(11-20)-oriented R8 Ge surface (R-3), 7.5 Å thick hydrogen-passivated film by LDA -> theoretical band gap 1.0 eV
PtIr, (010)-cut slab, thickness ≈ 8 Å, Co substituted for the outermost Ir by PBE -> work function 5.0 eV
(110)-oriented fluorite-type CuAl2 surface, 8.1-Å-thick slab by rev-vdW-DF2 -> density of states within about 0.2 eV of the Fermi level 0.482 states/eV per atom
GeSi2C2Sn (I-4m2), Bi-for-Sn substitution (Bi(Sn)), 1 out of 5 by LDA -> density of states within about 0.4 eV of the Fermi level 0.137 states/eV per atom
C49-TiSi2, Ga-for-Si substitution (Ga(Si)) (8-fold site), 12.5% Ga doping, +1.5% biaxial strain in the (010) plane by LDA -> density of states within about 0.4 eV of the Fermi level 0.299 states/eV per atom
(010)-oriented NbTa2HfO8 surface (Imm2), 7.0-Å-thick slab by PBE -> surface energy 0.7 J/m²
(111)-oriented Ir3Hf surface (Pm-3m), 9.1-Å-thick slab by PBE+SOC -> theoretical band gap 0.0 eV
L11 PtPd (R-3m), (11-20) surface, 8.2 Å film by PBEsol -> theoretical band gap 0.0 eV
PtSnS4 (P2/m), 2D form, thickness 1 layer by LDA -> ionization potential 6.2 eV
(110)-oriented CaF2-type CoSi2 surface, 9.5-Å-thick slab by PBE -> mean distance to the nearest neighbour 2.306 Å, distance between the film's outermost nuclei 7.591 Å, shortest distance between two atoms 2.304 Å
Hf2PSeSCl, sheet by PBE (remark: doubtful) -> electron affinity 5.0 eV
ordered Hf0.75Zr0.25O2 (Pmm2), Si-for-Hf substitution (Si(Hf)) (site 2 of 2), 1 out of 6 by PBEsol -> theoretical widest gap near the Fermi level 4.043 eV, theoretical gap between filled and empty levels 4.043 eV